First-principles data

| crystal | space group | theory | average volume per atom [Å3/atom] |
|---|---|---|---|
| Ti3Ni4Al2 | I4/mmm | r²SCAN | 13.1 |